First-principles data

| Formula | Space group | Functional | Result |
|---|---|---|---|
| orthorhombic Lu2CaO4 | Pnma | r2SCAN meta-GGA | pressure coefficient of the band gap dE_g/dP -20.1 meV/GPa; computed change in band gap per unit volumetric strain 2.45 eV; computed direct band gap deformation potential ∂E_g,dir/∂ln V 2.45 eV; bulk modulus 122 GPa |
| orthorhombic N2H8TiF5 | Pnma | r²SCAN+U+rVV10 | pressure coefficient of the band gap dE_g/dP -7.5 meV/GPa; computed change in band gap per unit volumetric strain 0.31 eV; computed direct band gap deformation potential ∂E_g,dir/∂ln V 0.31 eV; d ln M/d ln V 0.02; bulk modulus 40.9 GPa |
| monoclinic Ca2GeO4 | P2_1/c | r2SCAN meta-GGA | pressure coefficient of the band gap dE_g/dP 72.5 meV/GPa; computed change in band gap per unit volumetric strain -7.17 eV; computed direct band gap deformation potential ∂E_g,dir/∂ln V -7.22 eV; bulk modulus 98.9 GPa |
| triclinic C13H13AgN2O2S | P-1 | r²SCAN+rVV10 | pressure coefficient of the band gap dE_g/dP -116 meV/GPa; computed change in band gap per unit volumetric strain 1.49 eV; computed direct band gap deformation potential ∂E_g,dir/∂ln V 0.16 eV; bulk modulus 12.9 GPa |
| Ag2MgF4 | Cmmm | r2SCAN meta-GGA | pressure coefficient of the band gap dE_g/dP -28.2 meV/GPa; computed change in band gap per unit volumetric strain 1.63 eV; computed direct band gap deformation potential ∂E_g,dir/∂ln V 1.61 eV; bulk modulus 57.7 GPa |
| tetragonal GdLiCl4 | I4_1/a | r2SCAN meta-GGA | pressure coefficient of the band gap dE_g/dP 66.1 meV/GPa; computed change in band gap per unit volumetric strain -2.77 eV; computed direct band gap deformation potential ∂E_g,dir/∂ln V -2.81 eV; d ln M/d ln V 0.01; bulk modulus 41.9 GPa |
| Zr2MoO6 | P-1 | r²SCAN+U | pressure coefficient of the band gap dE_g/dP -0.7 meV/GPa; computed change in band gap per unit volumetric strain 0.16 eV; computed direct band gap deformation potential ∂E_g,dir/∂ln V 0.25 eV; d ln M/d ln V 0.22; bulk modulus 224 GPa |
| CaGa2O(BO3)2 | R32 | r2SCAN meta-GGA | pressure coefficient of the band gap dE_g/dP 37.4 meV/GPa; computed change in band gap per unit volumetric strain -3.86 eV; computed direct band gap deformation potential ∂E_g,dir/∂ln V -3.96 eV; bulk modulus 103 GPa |